Calculations on the vapor-phase ligand metathesis of GaF₃ with SiH(CH₃)₃ giving GaHF₂ and SiF(CH₃)₃ with CCSD(T)//ωB97X-D3(BJ) (remark: not checked against measurements; its basis overbinds saddles with such heavy atoms, so the barrier is probably too low) yield an enthalpy of activation at 298 K (singlet pathway, from separated reactants) of -16.5 kJ/mol.
With r2SCAN, we obtain for a defect pair of substitutional C on the O site and substitutional C on the O site in o-HfO₂ (Pca2₁, #29) (charge 0, at a 4-fold site of O, C1 symmetry, local vibrational mode: the 2nd highest of 2, mainly a stretch of Hf-C) (remark: may lie within the host's longitudinal optical band) a fraction of the mode's kinetic energy on one of the two C atoms of the defect of 0.53, a fraction of the mode's kinetic energy on a nearby O atom of 0.21 and a fractional contribution to the mode's kinetic energy from the defect's other carbon atom of 0.04.